First-principles data

GGA-PBE run on MoWCr2Si8 (P-1, triclinic) (remark: doubtful: it includes the strain energy of another functional's geometry) finished: energy of mixing ΔE_mix (reference states: WCrSi4 and MoCrSi4, both in space group C2/m) = -0.275 meV/atom